Q: What does DD-PBE0 on HSE06 geometries give for a tungsten atom occupying an aluminum lattice site in wurtzite aluminum nitride (No. 186) (charge +1, spin 1, about C3v symmetry, nucleus: Al with 4 N at 1.87 to 1.90 Å, 3.19 Å from the atom with the most spin, mean of 6 alike) (remark: the isotropic part lacks core polarization)?
A: The isotropic ²⁷Al hyperfine coupling a is 10.0 MHz and the axial ²⁷Al hyperfine coupling b (A∥ = a + 2b) is 0.98 MHz.

Q: What does HSE give for the yttrium-fluorine pair (Y_Al–F_O) in alpha-alumina (No. 167) (charge 0, spin 1/2, about C1 symmetry, nucleus: Al with 6 O at 1.85 to 1.98 Å, 5.41 Å from the atom with the most spin) (remark: this charge is never the stable one; the isotropic part lacks core polarization)?
A: The isotropic ²⁷Al hyperfine coupling a is 22.9 MHz and the axial ²⁷Al hyperfine coupling b (A∥ = a + 2b) is 1.17 MHz.